{"formula": "O2 adsorbed on CO-precovered Rh(111) with 9.9 CO per nm²", "case": "1.01 nm² surface supercell", "xc": "rev-vdW-DF2", "remark": "this method missed its lab check on clean surfaces", "adsorbate binding energy (negative = attractive) [eV]": -1.03}
{"formula": "Mo(CO)6 on clean AlN(10-10)", "case": "molecular adsorbate, areal density 1.08 nm⁻²", "xc": "r²SCAN+rVV10", "remark": "a bond of the surface opens", "slab deformation energy [eV]": 4.43, "adsorbate preparation energy [eV]": 6.18, "adsorbate-surface interaction energy relative to the deformed fragments [eV]": -14.55, "non-local dispersion part of the adsorption energy [eV]": -0.70}
{"formula": "bare Co(0001)", "case": "ordered monolayer of the thiol C6H5F9S (R-SH → RS* + ½ H2, R = 1H,1H,2H,2H-perfluorohexyl), 3.81 molecules per nm², 2 per cell", "xc": "r²SCAN+rVV10 on rev-vdW-DF2 geometries", "remark": "not checked against measurements; uncertain by about 0.2 μB", "change in slab spin moment due to the molecular overlayer (ferromagnetic state) [μB per molecule]": 0.1}
{"formula": "Si(OSiH3)(SiH3)2-H cluster (model of silicon's native oxide) with its Si-H bond oxidized by H2O2 and HCl in aqueous solution", "case": "microsolvated by 3 additional waters, 1 M etchant with its components preassociated, oxidation via a stepwise route", "xc": "r²SCAN-D4/SMD//B3LYP-D4", "remark": "this method missed its lab check", "Gibbs free energy barrier at 25 °C (largest rise from the reactants or any preceding minimum) [kJ mol⁻¹]": 96.0, "log10(k_Eyring/s⁻¹) per bond at 25 °C with 1 mol/L pre-associated etchant": -4.0}